Crystal & Space group & Theory & G$_H$ [GPa] & Young's modulus (Voigt–Reuss–Hill average) [GPa] & Poisson's ratio from the Hill-averaged bulk and shear moduli & Longitudinal wave velocity of the polycrystalline aggregate [km s⁻¹] & Shear sound speed (polycrystalline) [km s⁻¹] \\
\hline
Ga$_2$Ba$_2$O$_5$ & #12 & DFT (PBEsol) & 48.15 & 124.3 & 0.291 & 5.151 & 2.794 \\